First-principles data

Calculations on W2RhAl (I4/mmm) (on the lattice of W2RhCo) with SOGGA yield a calculated band-gap energy of 0.00 eV.
With HLE17, we obtain for Mg3Te2Se (Immm) (remark: doubtful) an electron band mass of 0.27 m₀.
With r2SCAN, we obtain for Cu2SnO3 (Imm2) a volume per atom of 13.0 Å³/atom.
Calculations on Ta4Au (Fmmm) with HSE06 (remark: without LO-TO splitting) yield an ω_max(Γ) of 163 1/cm.
Calculations on Hf5Te (C2/m) with MACE-MPA-0 (machine-learned potential) (remark: doubtful: it relaxed to a cell whose proportions differ from the given one's by over 8%) yield a formation energy per atom of -0.14 eV atom⁻¹.
With PET-MAD-S 1.6 (machine-learned potential), we obtain for ordered Ga0.8Al0.2P0.8Sb0.2 (Imm2) a formation energy per atom of -0.45 eV atom⁻¹.
Calculations on KBiHf2O6 (P4mm) with PBEsol (remark: doubtful) yield a directionally averaged hole effective mass (harmonic mean) of 1.970 m₀.
With PBEsol, we obtain for Rb2PdF3I (Amm2) a formation energy per atom of -1.89 eV atom⁻¹.
Calculations on Li4OI2 (I4/mmm) with HSE06 yield a calculated band-gap energy of 5.46 eV.
With PBEsol, we obtain for Ba4TeO3 (Pm-3m) an electron band mass of 0.42 m₀.
With PBEsol, we obtain for Mg3CoMn6O16 (P3m1) (remark: not the ground state) a net magnetic moment μ of 0.81 μ_B/atom.
Calculations on ordered W0.75Mo0.25Se2 (P-6m2) (+2.4% biaxial strain parallel to (0001), zero out-of-plane strain) with PBE0 yield a calculated minimum direct band gap of 2.190 eV.
Calculations on AuZnGaSe3 (Cm) with HISS+SOC yield a calculated band-gap energy of 0.77 eV.
Calculations on InAlO3 (R32) with PET-MAD-S 1.6+D3(BJ) (machine-learned potential) yield a c44 of 92.70 GPa, a Poisson's ratio from the Hill-averaged bulk and shear moduli of 0.295, a longitudinal sound velocity vl (polycrystalline) of 7.565 km/s, a speed of sound (shear waves, polycrystal) of 4.078 km/s and a Debye temperature ΘD from the average sound velocity of 619.9 K.
With HSE06, we obtain for Y2SiMoO8 (I-4) a calculated band-gap energy of 3.73 eV.
With PBEsol, we obtain for ordered Ba0.8Ca0.2Se (I4/mmm) a directionally averaged hole effective mass (harmonic mean) of 0.473 m₀, a G_VRH of 23.69 GPa, a VRH Young's modulus of 59.69 GPa, a c11 of 70.98 GPa and a c12 of 38.73 GPa.